Within r2SCAN, a neutral S vacancy in Ag2PbGeS4 [Ama2] (S-rich) is found to have a formation energy of 1.41 eV.

Within r2SCAN, a neutral S vacancy in Ba5In4Te4S7 [Imm2] (S-rich) is found to have a formation energy of 1.89 eV.

Within r2SCAN, a neutral Cu vacancy in Cu3BiSe4 [I-42m] (Cu-rich) is found to have a formation energy of 0.81 eV.

Within r2SCAN, a neutral O vacancy in Al11O15N [P1] (O-rich) is found to have a formation energy of 6.94 eV.

Within r2SCAN+rVV10, a neutral Te vacancy in ZnCd2Te3 [Cc] (Te-rich) is found to have a formation energy of 2.64 eV.

Within r2SCAN+rVV10, a neutral Se vacancy in ordered Mg0.8Cd0.2Se [Cmc2_1] (Se-rich) is found to have a formation energy of 3.23 eV.

A neutral vanadium vacancy in V3Sc2O8 [P-1] (V-rich) was studied in r2SCAN+U, where its formation energy equals 4.09 eV.

Within r2SCAN+rVV10, a neutral Te vacancy in Sc6BiTe5 [C2/m] (Te-rich) is found to have a formation energy of 2.83 eV.

Within r2SCAN+U, a neutral O vacancy in barium manganese niobate (Ba3MnNb2O9) [P-3m1] (O-rich) is found to have a formation energy of 6.22 eV.

A neutral Te vacancy in SrBi2Te4 [R-3m] (Te-rich) was studied in r2SCAN+rVV10, where its formation energy equals 2.21 eV.

A neutral N vacancy in NbTaN [P4/nmm] (N-rich) was studied in r2SCAN, where its formation energy equals 2.62 eV.

A neutral N vacancy in Hf3SbN [Cmcm] (N-rich) was studied in r2SCAN, where its formation energy equals 3.62 eV.